DFT results

Calculations on Y6AuSe5 (C2/m) with r2SCAN yield a width of the photon-energy range with hyperbolic dispersion of 0.00 eV and an avg. Im ε$_{inter}$ for λ from 800 to 2500 nm of 26.

With r2SCAN, we obtain for hexagonal Mg$_{3}$CuAg$_{2}$In$_{3}$ (P$\bar{6}$2m) a width of the photon-energy range with hyperbolic dispersion of 0.00 eV and an avg. Im ε$_{inter}$ for λ from 800 to 2500 nm of 58.

With r2SCAN, we obtain for tetragonal Mg$_{4}$InSn$_{4}$ (I4/m) a width of the photon-energy range with hyperbolic dispersion of 0.00 eV and an avg. Im ε$_{inter}$ for λ from 800 to 2500 nm of 81.

Calculations on orthorhombic Au$_{2}$GeBi (Pmmn) with r2SCAN yield a width of the photon-energy range with hyperbolic dispersion of 0.00 eV and an avg. Im ε$_{inter}$ for λ from 800 to 2500 nm of 47.

Calculations on BaMgAl (I4/mmm) with r2SCAN yield a width of the photon-energy range with hyperbolic dispersion of 0.00 eV and an avg. Im ε$_{inter}$ for λ from 800 to 2500 nm of 24.

Calculations on orthorhombic Ce$_{3}$Ni$_{2}$Sn$_{7}$ (Cmmm) with r2SCAN yield a width of the photon-energy range with hyperbolic dispersion of 0.00 eV and an avg. Im ε$_{inter}$ for λ from 800 to 2500 nm of 43.

With r2SCAN, we obtain for orthorhombic YIn (Cmcm) a width of the photon-energy range with hyperbolic dispersion of 0.00 eV and an avg. Im ε$_{inter}$ for λ from 800 to 2500 nm of 23.

With r2SCAN, we obtain for rhombohedral YPt$_{4}$CuGa$_{2}$ (R$\bar{3}$m) a width of the photon-energy range with hyperbolic dispersion of 0.00 eV and an avg. Im ε$_{inter}$ for λ from 800 to 2500 nm of 38.

Calculations on monoclinic Pd$_{8}$Si$_{2}$Se (C2/m) with r2SCAN yield a width of the photon-energy range with hyperbolic dispersion of 0.00 eV and an avg. Im ε$_{inter}$ for λ from 800 to 2500 nm of 36.

With r2SCAN, we obtain for orthorhombic La$_{6}$YAg$_{5}$ (Cmmm) a width of the photon-energy range with hyperbolic dispersion of 0.00 eV and an avg. Im ε$_{inter}$ for λ from 800 to 2500 nm of 49.

With r2SCAN, we obtain for tetragonal Li$_{4}$Tl$_{3}$Pb (I4/mmm) a width of the photon-energy range with hyperbolic dispersion of 0.00 eV and an avg. Im ε$_{inter}$ for λ from 800 to 2500 nm of 55.

With r2SCAN, we obtain for monoclinic Sc$_{2}$PtGa (P2$_{1}$/m) a width of the photon-energy range with hyperbolic dispersion of 0.00 eV and an avg. Im ε$_{inter}$ for λ from 800 to 2500 nm of 31.